First-principles data

A Si dangling bond (backed by three Si, a model of the Pb1 centre) with added O near the interface of Si4O5N2/Si(001) (at a depth of 1.1 Å in the Si from interface 2) was studied in HSE06 (remark: one site in one model; the site was built around H, so may be tight; a lower structure may be missing; the passivant also bonds to other atoms; not checked against measurements), where its binding energy Eb referenced to an isolated O atom, positive for a bound state, with the defect charge unchanged at -1 equals 5.82 eV, its binding energy Eb with respect to a free O atom (EF at Si mid-gap, Eb > 0 if bound) equals 5.26 eV and its energy required to remove O as a free atom with EF at the bottom of the Si conduction band equals 5.82 eV.

Within HISS, an extra O atom at the dangling bond of a Si atom bound to three C atoms near the interface of SiO2 on the (0001) and (000-1) faces of 4H-SiC (in the 4H-SiC, 0.8 Å away from interface 1 with SiO2, Si face (0001)) (remark: one site in one model; the site was built around H, so may be tight; a lower structure may be missing; the passivant also bonds to other atoms; the defect moves or rebonds away from this site; not checked against measurements) is found to have a binding energy Eb referenced to an isolated O atom, positive for a bound state, with the defect charge unchanged at +1 of 3.40 eV and a binding energy with respect to free atomic oxygen (positive when bound) for EF at the valence band edge of 4H-SiC of 3.40 eV.

Within HSE06, a Si dangling bond (backed by one Ge, one O and one Si) with added O near the interface of HfO2/SiO2 on Si0.75Ge0.25(001) strained to Si (depth 0.6 Å in Si0.75Ge0.25 from interface 1, upper Si0.75Ge0.25(001)/SiO2 interface) (remark: one site in one model; the site was built around H, so may be tight; a lower structure may be missing; the passivant also bonds to other atoms; the defect moves or rebonds away from this site; not checked against measurements) is found to have a binding energy Eb referenced to an isolated O atom, positive for a bound state, with the defect charge unchanged at +1 of 6.09 eV and an E_bind(O) (relative to the isolated atom, εF at the VBM of Si0.75Ge0.25, positive if exothermic) of 6.09 eV.

a Si dangling bond (backed by two O and one Si) with added O near the interface of SiO2 on Si(110) (at a depth of 1.4 Å in amorphous SiO2 from interface 1) was studied in HISS (remark: one site in one model; the site was built around H, so may be tight; a lower structure may be missing; the passivant also bonds to other atoms; not checked against measurements), where its binding energy Eb referenced to an isolated O atom, positive for a bound state, with the defect charge unchanged at -1 equals 8.73 eV, its O binding energy with respect to the isolated atom, Fermi energy at the valence-band edge of Si (positive if binding is favourable) equals 6.04 eV, its binding energy Eb with respect to a free O atom (EF at Si mid-gap, Eb > 0 if bound) equals 7.45 eV and its energy required to remove O as a free atom with EF at the bottom of the Si conduction band equals 8.22 eV.